Simulation summary

* Ge₆STe₅ [C2/m, No. 12]: MACE-MPA-0 (machine-learned potential) lowest optical phonon at the zone centre (negative if imaginary) -97.09 cm⁻¹
* MnPd₂ [Immm, No. 71]: DFT-r2SCAN (remark: not the ground state) formation energy -0.38 eV per atom